First-principles data

HISS run on trigonal AlGa5P3As3 [P3m1] finished: calculated band gap = 2.06 eV
HSE06+D3(BJ) run on TaSe2 [P-6m2] finished: calculated band gap = 0.00 eV; vs measured: TaSe2 (2H, P63/mmc): band gap = 0 eV (a metal, no gap)